Crystal, Space group, Functional, Result
B3 Ni1 Ta3, Cmcm, r2SCAN, unscreened plasma energy of free electrons 3.64 eV; least unscreened plasma energy over polarisations 3.29 eV; lowest plasmon 22.59 eV; sunlight absorbed by an opaque piece 46 %; daylight through a 10 nm film 24 %; width of hyperbolic range 0.00 eV
Rh2Zn5, R-3m, r2SCAN, unscreened plasma energy of free electrons 5.61 eV; least unscreened plasma energy over polarisations 4.53 eV; lowest plasmon 13.88 eV; plasmonic quality −ε1/ε2 at 633 nm 0.38; sunlight absorbed by an opaque piece 41 %; daylight through a 10 nm film 32 %
Au4 Ba2 Sb3 Sn1, P-4m2, r²SCAN+rVV10, unscreened plasma energy of free electrons 3.51 eV; least unscreened plasma energy over polarisations 2.49 eV; lowest plasmon 11.44 eV; sunlight absorbed by an opaque piece 45 %; daylight through a 10 nm film 28 %; width of hyperbolic range 0.00 eV
Mg4ZnGa3, P4/mmm, r2SCAN, unscreened plasma energy of free electrons 8.78 eV; lowest plasmon 12.88 eV; plasmonic quality −ε1/ε2 at 633 nm 5.4; sunlight absorbed by an opaque piece 13 %; daylight through a 10 nm film 40 %; width of hyperbolic range 0.00 eV
ordered Y3PTe1.5S0.5, C2/m, r²SCAN+rVV10, unscreened plasma energy of free electrons 3.39 eV; least unscreened plasma energy over polarisations 2.33 eV; lowest plasmon 16.53 eV; sunlight absorbed by an opaque piece 57 %; daylight through a 10 nm film 52 %; width of hyperbolic range 0.73 eV
Ga4 La1 Zn3, P4/mmm, r2SCAN, unscreened plasma energy of free electrons 4.97 eV; least unscreened plasma energy over polarisations 3.42 eV; lowest plasmon 13.34 eV; plasmonic quality −ε1/ε2 at 633 nm 0.09; sunlight absorbed by an opaque piece 33 %; daylight through a 10 nm film 15 %
In6 Ir5, Immm, r2SCAN, unscreened plasma energy of free electrons 4.12 eV; least unscreened plasma energy over polarisations 3.06 eV; lowest plasmon 13.07 eV; plasmonic quality −ε1/ε2 at 633 nm 0.29; sunlight absorbed by an opaque piece 44 %; daylight through a 10 nm film 32 %
Au1 Ca2 Mg1 N1, P4/mmm, r2SCAN, unscreened plasma energy of free electrons 4.01 eV; least unscreened plasma energy over polarisations 3.44 eV; lowest plasmon 1.88 eV; width of clear window above plasmon 0.00 eV; sunlight absorbed by an opaque piece 47 %; daylight through a 10 nm film 71 %
Ag3 Pd1 Sr2 Zn4, P-4m2, r2SCAN, unscreened plasma energy of free electrons 5.39 eV; least unscreened plasma energy over polarisations 4.17 eV; lowest plasmon 9.22 eV; plasmonic quality −ε1/ε2 at 633 nm 1.7; sunlight absorbed by an opaque piece 22 %; daylight through a 10 nm film 40 %
Al1 Sn3 Sr1, C2/m, r2SCAN, unscreened plasma energy of free electrons 4.49 eV; least unscreened plasma energy over polarisations 2.28 eV; lowest plasmon 12.35 eV; plasmonic quality −ε1/ε2 at 633 nm 0.18; sunlight absorbed by an opaque piece 34 %; daylight through a 10 nm film 19 %
Bi1 Pd1 Sn1, F-43m, r²SCAN+rVV10, unscreened plasma energy of free electrons 6.88 eV; lowest plasmon 12.42 eV; plasmonic quality −ε1/ε2 at 633 nm 0.49; sunlight absorbed by an opaque piece 30 %; daylight through a 10 nm film 21 %; mean interband ε2 from 800 to 2500 nm 30
ordered BaPt2Ga1.5Al0.5, P-4m2, r2SCAN, unscreened plasma energy of free electrons 4.52 eV; least unscreened plasma energy over polarisations 2.82 eV; lowest plasmon 12.05 eV; plasmonic quality −ε1/ε2 at 633 nm 0.68; sunlight absorbed by an opaque piece 35 %; daylight through a 10 nm film 37 %
NiCu5Zn6, Immm, r2SCAN, unscreened plasma energy of free electrons 8.05 eV; least unscreened plasma energy over polarisations 7.52 eV; lowest plasmon 13.51 eV; plasmonic quality −ε1/ε2 at 633 nm 1.9; sunlight absorbed by an opaque piece 21 %; daylight through a 10 nm film 46 %
V5MoRu2, I4/mmm, r2SCAN, unscreened plasma energy of free electrons 5.33 eV; least unscreened plasma energy over polarisations 5.27 eV; lowest plasmon 10.89 eV; plasmonic quality −ε1/ε2 at 633 nm 0.05; sunlight absorbed by an opaque piece 35 %; daylight through a 10 nm film 13 %
Cs3 S6 Th1 Y2, C2/m, r²SCAN+rVV10, unscreened plasma energy of free electrons 2.24 eV; least unscreened plasma energy over polarisations 1.95 eV; lowest plasmon 1.00 eV; width of clear window above plasmon 0.24 eV; sunlight absorbed by an opaque piece 82 %; daylight through a 10 nm film 93 %
Ag1 Ba2 Si3 Zn4, P-4m2, r2SCAN, unscreened plasma energy of free electrons 3.20 eV; least unscreened plasma energy over polarisations 2.50 eV; lowest plasmon 11.93 eV; sunlight absorbed by an opaque piece 46 %; daylight through a 10 nm film 19 %; width of hyperbolic range 0.00 eV
Sc3Hf5P8, R-3m, r2SCAN, unscreened plasma energy of free electrons 5.23 eV; least unscreened plasma energy over polarisations 5.11 eV; lowest plasmon 19.05 eV; sunlight absorbed by an opaque piece 47 %; daylight through a 10 nm film 45 %; width of hyperbolic range 0.00 eV
Ag1 Ba1 Si2, Cmcm, r2SCAN, unscreened plasma energy of free electrons 3.55 eV; least unscreened plasma energy over polarisations 2.87 eV; lowest plasmon 11.87 eV; sunlight absorbed by an opaque piece 51 %; daylight through a 10 nm film 36 %; width of hyperbolic range 0.00 eV
Laves phase Ti2Ni3Si, -, r2SCAN, unscreened plasma energy of free electrons 3.29 eV; least unscreened plasma energy over polarisations 2.71 eV; lowest plasmon 18.25 eV; sunlight absorbed by an opaque piece 39 %; daylight through a 10 nm film 18 %; width of hyperbolic range 0.00 eV
Pd2 Sn2 Sr1, I4/mmm, r2SCAN, unscreened plasma energy of free electrons 5.47 eV; least unscreened plasma energy over polarisations 5.40 eV; lowest plasmon 11.75 eV; plasmonic quality −ε1/ε2 at 633 nm 0.77; sunlight absorbed by an opaque piece 39 %; daylight through a 10 nm film 51 %
antifluorite Rh2P, -, r2SCAN, unscreened plasma energy of free electrons 6.85 eV; lowest plasmon 22.04 eV; sunlight absorbed by an opaque piece 40 %; daylight through a 10 nm film 28 %; mean interband ε2 from 800 to 2500 nm 13
Al4 Si6 Y3, P-3m1, r2SCAN, unscreened plasma energy of free electrons 3.89 eV; least unscreened plasma energy over polarisations 1.43 eV; lowest plasmon 15.62 eV; sunlight absorbed by an opaque piece 46 %; daylight through a 10 nm film 24 %; width of hyperbolic range 0.34 eV
Ga3 Pt12 Sn1, P4/mmm, r2SCAN, unscreened plasma energy of free electrons 2.84 eV; least unscreened plasma energy over polarisations 2.49 eV; lowest plasmon 21.36 eV; sunlight absorbed by an opaque piece 40 %; daylight through a 10 nm film 10 %; width of hyperbolic range 0.00 eV
Sc4IrZn3, P4/mmm, r2SCAN, unscreened plasma energy of free electrons 3.61 eV; lowest plasmon 13.51 eV; sunlight absorbed by an opaque piece 47 %; daylight through a 10 nm film 31 %; width of hyperbolic range 0.00 eV; mean interband ε2 from 800 to 2500 nm 23
Ca3Zn4Al2, C2/m, r2SCAN, unscreened plasma energy of free electrons 4.31 eV; least unscreened plasma energy over polarisations 3.67 eV; lowest plasmon 12.31 eV; plasmonic quality −ε1/ε2 at 633 nm 0.68; sunlight absorbed by an opaque piece 34 %; daylight through a 10 nm film 30 %
B1 Co1 Ni2, Cmcm, r2SCAN, unscreened plasma energy of free electrons 4.95 eV; least unscreened plasma energy over polarisations 4.77 eV; lowest plasmon 16.50 eV; plasmonic quality −ε1/ε2 at 633 nm 0.46; sunlight absorbed by an opaque piece 37 %; daylight through a 10 nm film 28 %
Au3 La2 Sn1 Zn4, P-4m2, r2SCAN, unscreened plasma energy of free electrons 4.36 eV; least unscreened plasma energy over polarisations 2.71 eV; lowest plasmon 12.12 eV; plasmonic quality −ε1/ε2 at 633 nm 0.41; sunlight absorbed by an opaque piece 37 %; daylight through a 10 nm film 29 %
Al3 Co1 Ge2 Y3, P-62m, r2SCAN, unscreened plasma energy of free electrons 2.79 eV; least unscreened plasma energy over polarisations 2.61 eV; lowest plasmon 15.27 eV; sunlight absorbed by an opaque piece 51 %; daylight through a 10 nm film 19 %; width of hyperbolic range 0.00 eV
Al5 La2 Pd4, Fmmm, r2SCAN, unscreened plasma energy of free electrons 3.67 eV; least unscreened plasma energy over polarisations 2.84 eV; lowest plasmon 13.90 eV; plasmonic quality −ε1/ε2 at 633 nm 0.14; sunlight absorbed by an opaque piece 42 %; daylight through a 10 nm film 30 %
Ti2Rh5Au, Pbam, r2SCAN, unscreened plasma energy of free electrons 4.46 eV; least unscreened plasma energy over polarisations 3.90 eV; lowest plasmon 21.55 eV; sunlight absorbed by an opaque piece 35 %; daylight through a 10 nm film 9 %; width of hyperbolic range 0.00 eV
Mo4Rh3Ir2, C2/m, r2SCAN, unscreened plasma energy of free electrons 4.95 eV; least unscreened plasma energy over polarisations 4.02 eV; plasmonic quality −ε1/ε2 at 633 nm 0.17; sunlight absorbed by an opaque piece 29 %; daylight through a 10 nm film 9 %; width of hyperbolic range 0.00 eV
In1 Nb5, P4/mmm, r2SCAN, unscreened plasma energy of free electrons 4.58 eV; least unscreened plasma energy over polarisations 3.58 eV; plasmonic quality −ε1/ε2 at 633 nm 0.20; sunlight absorbed by an opaque piece 36 %; daylight through a 10 nm film 18 %; mean interband ε2 from 800 to 2500 nm 54